At the AFQMC on cohesion (with the RPA's size correction) level, B2AsP (I-42d, tetragonal) shows an atomisation energy per atom calculated with AFQMC of 4.93 eV per atom and a relative correlation contribution to the cohesive energy of 37 %.

According to AFQMC on cohesion (with the RPA's size correction), NaLi3Sr2S4 (P3m1, trigonal) has an atomisation energy per atom calculated with AFQMC of 3.95 eV per atom.

According to AFQMC on cohesion (with the RPA's size correction), ZrNbO3N (P21, monoclinic) has an atomisation energy per atom calculated with AFQMC of 7.20 eV per atom and a relative correlation contribution to the cohesive energy of 40 %.

At the AFQMC on cohesion (with the RPA's size correction) level, Al2MoO6 (P-31m) shows an atomisation energy per atom calculated with AFQMC of 5.95 eV per atom and a relative correlation contribution to the cohesive energy of 44 %.

According to AFQMC on cohesion (with the RPA's size correction), SrCaS2 (Pmmn, orthorhombic) has an atomisation energy per atom calculated with AFQMC of 4.85 eV per atom and a relative correlation contribution to the cohesive energy of 27 %.

At the AFQMC on cohesion (with the RPA's size correction) level, LiBe4P3 (Cmcm, orthorhombic) shows an atomisation energy per atom calculated with AFQMC of 3.74 eV per atom and a relative correlation contribution to the cohesive energy of 36 %.

At the AFQMC on cohesion (with the RPA's size correction) level, Ruddlesden-Popper Sr2ZrO4 shows an atomisation energy per atom calculated with AFQMC of 6.31 eV per atom and a relative correlation contribution to the cohesive energy of 32 %.

At the AFQMC on cohesion (with the RPA's size correction) level, chalcopyrite magnesium silicon nitride shows an atomisation energy per atom calculated with AFQMC of 5.33 eV per atom and a relative correlation contribution to the cohesive energy of 37 %.

According to AFQMC on cohesion (with the RPA's size correction), AgCu2AsS4 (I-42m) has an atomisation energy per atom calculated with AFQMC of 3.42 eV per atom and a relative correlation contribution to the cohesive energy of 58 %.

According to AFQMC on cohesion (with the RPA's size correction), Cs2BaTe2O8 (Cm) has an atomisation energy per atom calculated with AFQMC of 4.04 eV per atom and a relative correlation contribution to the cohesive energy of 53 %.